Calculated properties

surface-bound OH on the mixed Co/Si-terminated (110) plane of CoSi<sub>2</sub>, A = 1.21 nm²
functional: rev-vdW-DF2
remark: not checked against measurements
integral formation energy per adsorbate at 0.8 nm⁻², H<sub>2</sub>O(g)/H<sub>2</sub>(g) references: -1.02 eV
integral formation energy per adsorbate at 3.3 nm⁻², H<sub>2</sub>O(g)/H<sub>2</sub>(g) references: -0.96 eV
integral formation energy per adsorbate at 8.2 nm⁻², H<sub>2</sub>O(g)/H<sub>2</sub>(g) references: -0.91 eV
integral formation energy per adsorbate at 13.2 nm⁻², H<sub>2</sub>O(g)/H<sub>2</sub>(g) references: -0.84 eV

adlayer of Cp on Ru(10-15), A = 1.69 nm²
functional: r2SCAN+rVV10//rev-vdW-DF2
remark: not checked against measurements
integral formation energy per adsorbate at 4.1 nm⁻², CH<sub>4</sub>(g)/H<sub>2</sub>(g) references: 4.92 eV

N adatom overlayer on Al-terminated CuAl<sub>2</sub>(001) (θ phase), A = 1.46 nm²
functional: optB88-vdW//rev-vdW-DF2
remark: not checked against measurements; the surface itself rearranges
adsorbate formation energy averaged over the layer, 10.9 nm⁻², with the chemical potential set by N<sub>2</sub>(g): -1.94 eV
adsorbate formation energy averaged over the layer, 13.7 nm⁻², with the chemical potential set by N<sub>2</sub>(g): -1.69 eV

an adlayer of SiH on Ir(211), 1.09 nm² cell
functional: RPBE//rev-vdW-DF2
remark: lies above a mixture of thinner and denser layers in rev-vdW-DF2
integral formation energy per adsorbate at 12.8 nm⁻², SiH<sub>4</sub>(g)/H<sub>2</sub>(g) references: -1.10 eV

CH<sub>3</sub>O(ads) on Mo(110), A = 1.12 nm²
functional: optB88-vdW//rev-vdW-DF2
Ē_f per adsorbate (θ = 0.9 nm⁻², zero of energy: CH<sub>4</sub>(g), H<sub>2</sub>O(g), H<sub>2</sub>(g)): -0.63 eV
Ē_f per adsorbate (θ = 3.6 nm⁻², zero of energy: CH<sub>4</sub>(g), H<sub>2</sub>O(g), H<sub>2</sub>(g)): -0.63 eV
Ē_f per adsorbate (θ = 5.3 nm⁻², zero of energy: CH<sub>4</sub>(g), H<sub>2</sub>O(g), H<sub>2</sub>(g)): -0.55 eV
Ē_f per adsorbate (θ = 7.1 nm⁻², zero of energy: CH<sub>4</sub>(g), H<sub>2</sub>O(g), H<sub>2</sub>(g)): -0.40 eV
Ē_f per adsorbate (θ = 8.9 nm⁻², zero of energy: CH<sub>4</sub>(g), H<sub>2</sub>O(g), H<sub>2</sub>(g)): -0.25 eV
Ē_f per adsorbate (θ = 10.7 nm⁻², zero of energy: CH<sub>4</sub>(g), H<sub>2</sub>O(g), H<sub>2</sub>(g)): 0.00 eV

layer of Cl adatoms on the Si-terminated (112) surface of tetragonal WSi<sub>2</sub>, A = 1.24 nm²
functional: optB88-vdW//rev-vdW-DF2
remark: not checked against measurements
adsorbate formation energy averaged over the layer, 0.8 nm⁻², with the chemical potential set by Cl<sub>2</sub>(g): -2.43 eV
adsorbate formation energy averaged over the layer, 3.2 nm⁻², with the chemical potential set by Cl<sub>2</sub>(g): -2.38 eV
adsorbate formation energy averaged over the layer, 4.8 nm⁻², with the chemical potential set by Cl<sub>2</sub>(g): -2.34 eV

an adlayer of atomic C on Ni-terminated δ-Ni2Si(100) (axes b < a < c), 1.05 nm² cell
functional: rev-vdW-DF2
remark: not checked against measurements; the surface itself rearranges
integral formation energy per adsorbate at 3.8 nm⁻², CH<sub>4</sub>(g)/H<sub>2</sub>(g) references: 2.63 eV
integral formation energy per adsorbate at 5.7 nm⁻², CH<sub>4</sub>(g)/H<sub>2</sub>(g) references: 2.70 eV

adlayer of Cp on Ni/Si-terminated NiSi(010) (axes b < a < c), A = 1.16 nm²
functional: optB88-vdW//rev-vdW-DF2
remark: not checked against measurements
integral formation energy per adsorbate at 0.9 nm⁻², CH<sub>4</sub>(g)/H<sub>2</sub>(g) references: 4.25 eV
integral formation energy per adsorbate at 1.7 nm⁻², CH<sub>4</sub>(g)/H<sub>2</sub>(g) references: 4.41 eV
integral formation energy per adsorbate at 2.6 nm⁻², CH<sub>4</sub>(g)/H<sub>2</sub>(g) references: 4.53 eV
integral formation energy per adsorbate at 3.5 nm⁻², CH<sub>4</sub>(g)/H<sub>2</sub>(g) references: 4.77 eV

layer of adsorbed NH<sub>2</sub> on Si-terminated C49 TiSi<sub>2</sub>(021) (lattice parameters a < c < b), A = 1.36 nm²
functional: rev-vdW-DF2
remark: not checked against measurements; the surface itself rearranges; lies above a mixture of thinner and denser layers in rev-vdW-DF2
integral formation energy per adsorbate at 8.8 nm⁻², NH<sub>3</sub>(g)/H<sub>2</sub>(g) references: -0.65 eV

CH<sub>3</sub>C adlayer on the Si-terminated TaSi<sub>2</sub>(10-12) surface, A = 1.53 nm²
functional: r2SCAN+rVV10//rev-vdW-DF2
remark: not checked against measurements
integral formation energy per adsorbate at 0.7 nm⁻², CH<sub>4</sub>(g)/H<sub>2</sub>(g) references: 1.49 eV
integral formation energy per adsorbate at 2.6 nm⁻², CH<sub>4</sub>(g)/H<sub>2</sub>(g) references: 1.54 eV
integral formation energy per adsorbate at 3.9 nm⁻², CH<sub>4</sub>(g)/H<sub>2</sub>(g) references: 1.66 eV
integral formation energy per adsorbate at 4.6 nm⁻², CH<sub>4</sub>(g)/H<sub>2</sub>(g) references: 1.79 eV
integral formation energy per adsorbate at 6.5 nm⁻², CH<sub>4</sub>(g)/H<sub>2</sub>(g) references: 2.01 eV
integral formation energy per adsorbate at 9.2 nm⁻², CH<sub>4</sub>(g)/H<sub>2</sub>(g) references: 2.32 eV

Si-terminated hexagonal MoSi<sub>2</sub>(10-11) with an adsorbed layer of NH<sub>2</sub>, A = 1.07 nm²
functional: rev-vdW-DF2
remark: not checked against measurements; the surface itself rearranges; may be far too high, as forms that rebuild the surface were set aside
integral formation energy per adsorbate at 16.9 nm⁻², NH<sub>3</sub>(g)/H<sub>2</sub>(g) references: -0.14 eV